Calculated properties

| compound | space group | case | theory | result |
|---|---|---|---|---|
| ordered Zr$_{0.25}$Ti$_{0.75}$N | I4/mmm | $\mathrm{B_{N}}$ center (next to 4 Ti and 2 Zr), sublattice concentration 1/16 | HSEsol | density of states within about 0.4 eV of the Fermi level 0.273 states/eV per atom |
| InGaTe | P3m1 | - | WC+SOC | density of states within about 0.2 eV of the Fermi level 0.331 states/eV per atom; mean Fermi velocity 7.904 10⁵ m/s |
| HfZr$_{5}$NbN$_{7}$ | R3m | $\mathrm{Vac_{Zr}}^{0}$ center (site 1 of 5), 42-atom simulation cell, with respect to the elemental phases | PBEsol | formation energy 2.82 eV |
| CsMgAgSe$_{2}$ | C2/m | $\mathrm{Vac_{Se}}^{0}$ center, 30 atoms/cell | HSE06 | calculated widest gap near the Fermi level 2.255 eV; calculated gap between filled and empty levels 2.255 eV |
| V$_{2}$CrCo | P4/mmm | (110) slab, 6.1 Å slab | PBEsol | work function 4.77 eV |
| Ba$_{4}$SbBr$_{5}$ | C2/m | (010) slab, 4.9 Å slab | r²SCAN | calculated smallest direct gap 1.608 eV |
| HfZrC | P3m1 | N substituting for C, 1 in 9 | OFR2 | substitution energy -2.02 eV |
| Zr$_{2}$V$_{3}$Ir | P6$_{3}$/mmc | $\mathrm{Hf_{Zr}}$ center, with 8.33% hafnium | PBEsol | density of states within about 0.4 eV of the Fermi level 1.042 states/eV per atom |
| ScPd$_{2}$Cu | I4/mmm | - | MACE-MPA-0 (machine-learned potential) | formation energy -0.68 eV/atom |
| Y$_{3}$ScIr$_{4}$ | P4/mmm | $\mathrm{Ir_{Sc}}^{0}$ center, 32 atoms/cell | r²SCAN | density of states within about 0.4 eV of the Fermi level 0.500 states/eV per atom |
| VWTaC$_{3}$ | P3m1 | (11-20) slab, 9.2 Å slab | HISS+SOC | work function 4.16 eV |
| Nb4VRu | P4/mmm | (101) surface, 9.0 Å film | HSE06 | work function 3.52 eV |